With r2SCAN+rVV10, we obtain for Na2PtC2 [No. 164] (remark: with spin-orbit coupling) an E_hull (compound itself excluded from the hull) of 35 meV/atom.
With DFT (r2SCAN), we obtain for Ca2GaSi3 [No. 44] a bulk resistivity at room temperature of 33 μΩ-cm.